Calculated properties

Crystal & Symmetry & System & Functional & Remark & Result \\
\hline
Ni$_{3}$Sb & Pm$\bar{3}$n & Bi at the Sb position (Bi$_\text{Sb}$), 1 in 8 & PET-MAD-S 1.6 (machine-learned potential) & - & substitution energy 1.12 eV \\
SrSnS$_{3}$ & Cmcm & Te at the S position (Te$_\text{S}$) (5-fold site), 1 in 18 & GW (G0W0@r2SCAN) & - & calculated widest gap near the Fermi level 1.039 eV; calculated gap between filled and empty levels 1.039 eV \\
BaPtBiO$_{6}$ & P312 & neutral native Pt interstitial (Pt$_\text{i}$), 27-atom cell & OFR2 & - & density of states within about 0.4 eV of the Fermi level 0.293 states/eV per atom \\
La$_{2}$Ir$_{2}$ZnPd & C2/m & - & PET-OMAD-S (machine-learned potential) & - & volume 18.8 Å³ per atom \\
HfNb$_{2}$Mo$_{3}$N$_{6}$ & P312 & - & HSE06 & - & density of states within about 0.4 eV of the Fermi level 0.308 states/eV per atom \\
Ti$_{4}$NbN$_{4}$(100) slab & I4/m & 10.0 Å film & PBEsol & - & surface energy 2.52 J/m² \\
CuSn$_{2}$(100) slab & Pnma & 5.3 Å film & PBEsol & doubtful & work function 4.15 eV \\
PtNi2Ga & I-4m2 & (100) surface, 5.6 Å film & r2SCAN & - & mean distance to the nearest neighbour 2.519 Å; distance between the film's outermost nuclei 3.834 Å; shortest distance between two atoms 2.470 Å \\
TiIrP & Pnma & neutral O interstitial defect (O$_\text{i}$), 24-atom cell, from the pure elements & SevenNet-0 (machine-learned potential) & - & formation energy -1.29 eV \\
Pt$_{2}$Pd & I4/mmm & neutral Pt-site vacancy (V$_\text{Pt}$), 27-atom cell & HSE06 & - & density of states within about 0.4 eV of the Fermi level 1.063 states/eV per atom \\
RuPtNi$_{2}$(110) slab & P4/mmm & 7.4 Å film & WC & - & density of states within about 0.2 eV of the Fermi level 1.507 states/eV per atom \\
Zr$_{4}$InN$_{2}$ & Cmcm & neutral N-site vacancy (V$_\text{N}$), 28-atom cell & HSE06 & - & density of states within about 0.4 eV of the Fermi level 0.365 states/eV per atom \\